When an O-site vacancy (V_O) in bixbyite scandium oxide (net spin 1 μB at charge +1 and 0 μB at charge 0) is calculated with DD-r²SCAN, the ΔQ in the one-dimensional configuration coordinate diagram (+1/0) is 1.47 amu^½ Å and the largest atomic displacement between the +1 and 0 charge states is 0.10 Å. We ran TASK on r²SCAN geometries on heavily sulfur-doped GaP (F-43m, 1.5×10²¹ dopant atoms/cm³ on 6.25% of the phosphorus sites) (periodic array of neutral dopants, at the undoped r2SCAN lattice, no spin-orbit coupling) (remark: the same calculation in HSE06 missed its lab check) and found that its theoretical Eg(doped) − Eg(undoped), taken between host-like band edges is 0.019 eV. When aqueous [GaF3(OH)(H2O)]⁻ (trigonal bipyramidal, singlet) is calculated with ωB97M-V/SMD//B3LYP-D4 with no outer waters, the lowest Ga–F Wiberg bond index is 0.51, the highest gallium–fluorine Wiberg bond order is 0.53, the Ga-OH bond order (Wiberg) is 0.67 and the Ga–O(H2O) WBI is 0.23. When the reaction N2H4* → 2 NH2* on Ir(111) precovered with 1.2 (EtCp) per nm² (1.61 nm² cell) is calculated with optB88-vdW//rev-vdW-DF2 (remark: the same calculation in rev-vdW-DF2 missed its lab check on clean surfaces' barriers; any barrier to entering the layer is left out), the transition-state energy referenced to the vapor-phase reactant is -1.04 eV. We ran r²SCAN with a full core hole on an O atom (neighbours Ga at 1.86 Å (which has 4 O), Ga at 1.87 Å (4 O), Ga at 1.92 Å (4 O); 2.07 Å from the defect) at an O vacancy (charge +2; the missing O was bonded to 3 Ga; nearest metals Ga at 2.1 Å, Ga at 2.2 Å, Ga at 3.0 Å, Ga at 3.1 Å and Ga at 3.3 Å) in amorphous Ga2O3 (remark: such values missed their lab check; a learned potential made the glass) and found that its E_onset(with defect) − E_onset(without defect) for the same atom's O K-edge absorption is 0.46 eV and its ΔE_centroid (O K-edge XAS, relative to the same atom without the defect) is -0.29 eV. When the TiN/o-Hf0.5Zr0.5O2/TiN stack in short circuit ((001)-oriented Pca2_1 film, Ti-terminated (111) electrodes) (8 cation planes thick, ordered alloy, rock-salt TiN strained to fit the film, abrupt single-domain model, polarization counted from cubic fluorite, with Nb in place of the metal of the electrode's first plane at its top interface, polarized toward the top interface) is calculated with r²SCAN+rVV10 (remark: not checked against measurements), the through-thickness electric field in the film (positive along P, negative against it) is 4.6 MV/cm. We ran RPBE on r²SCAN geometries on the recoil ejection of Hf from the surface of chlorine-modified monoclinic HfO2(-111) (formerly bare, O substituted by 2 Cl, 3.1 per nm²) (kick along the outward normal to the Hf atom, which has 5 Hf-O and 1 Hf-Cl bonds to the surface and lies 2.63 Å below the highest atom, 1.31 nm² cell at 0 K) (remark: not checked against measurements) and found that its E_removal (neutral Hf to infinite separation, unrelaxed) is 21.32 eV. When Na-alloyed KTaO3 perovskite with 4 Na on the K sublattice per 8 formula units (one quasi-random cell, stress-free, space group Pmm2) is calculated with HSE06 on r²SCAN+rVV10 geometries (remark: not checked against measurements; functionals give different space groups), the theoretical Eg is 3.71 eV. We ran PBEsol ΔSCF on r²SCAN+rVV10 geometries on a surface C atom (bonded to 3 H, and to Br of the adsorbate; 0.4 Å above the adsorbate-free surface's top heavy atom) beside reacted HBr (split into CH3Br (with CH3 from the slab, with no bond to the surface) and H (on O)) on α-cristobalite SiO2(101) with 4.9 OCH3 per nm² (coverage 0.61 per nm²) (remark: its lab check passed, but had no case like this; other products may be lower) and found that its C 1s binding energy (referenced to the vacuum level of the adsorbate-free surface, calibrated to one measured line) is 290.81 eV. When N2 adsorbed on Mo(110) precovered with 1.7 C6H6 per nm² (1.75 nm² cell) is calculated with rev-vdW-DF2 (remark: this method missed its lab check on clean surfaces; the clean surface's cell may differ in width), the adsorption energy relative to that on the clean surface (positive = destabilized) is -0.04 eV. We ran HSE06 (relaxed in HSE06) on one Cl atom replacing one O atom in a-InGaZnO4 at a reduced density of 5.53 g/cm³ (at an O site originally bonded to Zn at 2.07 Å, In at 2.09 Å, In at 2.15 Å, Zn at 2.17 Å) (remark: a learned potential made the glass; not checked against measurements; one site in one model; one of its charges may have a lower form; includes a lasting rearrangement of the glass) and found that its trap depth Ec − Et (+/-) is -0.41 eV. When Cr diffusion via vacancies in cubic ScAl intermetallic (Pm-3m) (on Al's site, paired with a vacancy of Al) is calculated with optB86b-vdW on r²SCAN geometries, the Cr magnetic moment in the lowest-energy configuration is 2.00 μ_B.